Calculated properties

baddeleyite (zirconia), complex formed by a vacant oxygen site and zirconium-site niobium, charge 0, spin 1/2, on the O site with 4 Zr at a mean 2.21 Å, about C1 symmetry, nucleus: O with 1 Nb at 2.04 Å and 2 Zr at 2.07 to 2.14 Å, 2.04 Å from the atom with the most spin by PBEsol on HSE06 geometries (remark: the sign means little, as η is near 1) -> quadrupole coupling eQVzz/h of ¹⁷O -1.32 MHz
transfer of one hydrogen atom from SiH3Cl* to the surface, leaving SiH2Cl*, on Cl-modified NiSi(111) (Ni/Si-terminated, 6.9 preadsorbed Cl/nm²), 1.16 nm² cell by RPBE//rev-vdW-DF2 (remark: not checked against measurements; the layer rearranges into a higher form than its reference, and a lower one may exist) -> reaction energy (each species adsorbed separately) 0.51 eV
amorphous In-Ga-Zn oxide (In:Ga:Zn = 2:3:1), O atom (bonded to 2 In and 1 Zn; 3.68 Å from the defect) at interstitial H (charge -1; as a hydroxyl; nearest metals Ga at 2.3 Å, Zn at 2.5 Å, Zn at 2.8 Å, Ga at 2.9 Å and In at 2.9 Å) by HSE06 on r²SCAN geometries (remark: such values missed their lab check; a learned potential made the glass; it may ionize in a larger cell; metals trap two of the electrons, and in HSE06 such forms are almost never as stable as charge +1) -> quadrupole coupling C_Q of ¹⁷O 5.22 MHz
iridium monosilicide (space group Pnma, no. 62), (1 0 0)-oriented surface, MnP-type structure, axes b < a < c, 16.6 Å slab, with a stepped cut in a cell of 6.50 × 7.06 Å at 63°, on one of the slab's two faces, for the Ir atom 0.69 Å below the outermost atom by r²SCAN -> Bader charge -1.17 e, shortest Ir-Si distance 2.264 Å